Compound; Space group; System; Functional; Remark; Result
magnesium orthogermanate (Mg2GeO4); No. 74; (010)-oriented surface; band alignment in G0W0 (on r2SCAN's bands); -; "ionization energy (G0W0) 8.42 eV; G0W0 electron affinity 2.03 eV"
Al2SbP; No. 122; (110)-oriented surface; band alignment in G0W0 (on r2SCAN's bands); -; "ionization energy (G0W0) 6.10 eV; G0W0 electron affinity 4.04 eV; CBM energy above the H⁺/H₂ redox level at pH 7 (G₀W₀) -0.01 eV; OER overpotential χ(O₂) supplied by the G₀W₀ valence band edge at pH 7 0.85 eV; lesser of the water reduction and oxidation margins at pH 7 from G_0W_0 band edges of the most stable face -0.01 eV"
lithium hexafluoroarsenate (LiAsF6); No. 148; (01-12)-oriented surface; band alignment in G0W0 (on r2SCAN's bands); -; "ionization energy (G0W0) 13.99 eV; one-shot GW electron affinity at the most stable facet 2.53 eV"
TiGeO4; Cmmm; (100) surface; band alignment in G0W0 (on r2SCAN's bands); -; "ionization energy (G0W0) 8.73 eV; one-shot GW electron affinity at the most stable facet 5.52 eV"
CaPbTe2; P4/mmm; (110) surface; band alignment in G0W0 (on r2SCAN's bands); -; "ionization energy (G0W0) 5.25 eV; G0W0 electron affinity 3.63 eV; hole barrier height from Si (G0W0, most stable facet) -0.69 eV; lower of the G0W0 electron and hole injection barriers from silicon -0.69 eV; ΔEc relative to Si (G₀W₀, lowest-energy surface) 0.99 eV"
Ba3MoO6; No. 148; (21-34)-oriented surface, against: CdTe; band alignment in G0W0 (on r2SCAN's bands); -; "ionization energy (G0W0) 5.29 eV; G0W0 electron affinity 1.15 eV; E_CBM − E_CBM(CdTe) at the G₀W₀ level 3.34 eV; G0W0 valence band offset (hole barrier) from CdTe -1.00 eV; minimum carrier injection barrier from CdTe in G0W0 -1.00 eV"
CdInPS; No. 31; (100)-oriented surface; band alignment in G0W0 (on r2SCAN's bands); -; "ionization energy (G0W0) 6.36 eV; G0W0 electron affinity 4.72 eV"
AgBiOTe; P4/nmm; (100) surface; band alignment in G0W0 (on r2SCAN's bands); about 0.6 eV more on a face of like energy; "ionization energy (G0W0) 4.81 eV; one-shot GW electron affinity at the most stable facet 4.16 eV"
K3NaW2O8; No. 15; (010)-oriented surface; band alignment in G0W0 (on r2SCAN's bands); about 0.5 eV less on a face of like energy; "ionization energy (G0W0) 8.88 eV; one-shot GW electron affinity at the most stable facet 1.05 eV"
SrCa2O3; P-3m1; (10-12) surface; G0W0 from r2SCAN, with the vacuum from r2SCAN; -; "ionization energy (G0W0) 5.52 eV; G0W0 electron affinity -0.49 eV"
BiGaO3; Pcca; (010) surface; band alignment in G0W0 (on r2SCAN's bands); about 1.7 eV more on a face of like energy; "ionization energy (G0W0) 5.87 eV; G0W0 electron affinity 2.39 eV; G0W0 hole injection barrier from InP at the lowest-energy surface -0.11 eV"
Mg3Nb6O11; No. 164; (0001)-oriented surface; band alignment in G0W0 (on r2SCAN's bands); -; "ionization energy (G0W0) 4.06 eV; one-shot GW electron affinity at the most stable facet 2.86 eV"